compound  symmetry  system  method  remark  result
Ti3Ru  Immm  (010) surface, 6.7 Å film  r2SCAN+rVV10  -  surface energy 2.51 J m⁻²
(0 1 0)-oriented Ti3VC2N2 surface  C2/m, no. 12  d_slab = 7.5 Å  r2SCAN+D3(BJ)  -  work function φ 3.58 eV
Mg2Cd3S3Se2  Imm2  (100) surface, 4.2 Å film  DFT-PBEsol  -  ionization potential 5.87 eV
K4AgAuBr10  P4mm, no. 99  -  LAK  doubtful: it includes the strain energy of another functional's geometry  mixing enthalpy with respect to I4mm K2AgBr5 and I4mm K2AuBr5 -1.021 meV per atom
MoSiC2  R3m, no. 160  neutral silicon vacancy defect, 28-atom supercell, elemental reference states  DFT-PBEsol  -  formation enthalpy 4.00 eV
Sc2SnN  -  (11-20) film, about 10 Å thick (on the ordered crystal's own axes), with Y for the outermost Sc  DFT-PBEsol  -  avg. NN distance rNN 2.372 Å; z_max − z_min of the atomic positions 8.509 Å; nearest-neighbour separation between a substitutional atom and the host film 2.151 Å
(0 1 0)-oriented Ta5Ru surface  Cmmm, no. 65  d_slab = 13.7 Å  DFT (LDA)  doubtful: it includes the strain energy of another functional's geometry  surface energy 3.20 J m⁻²
ZrTiMoPd  F-43m, no. 216  -  r2SCAN+SOC  -  average DOS within approximately ±0.2 eV of the Fermi level 0.435 states/eV per atom; Fermi velocity averaged over the Fermi surface 3.743 10⁵ m/s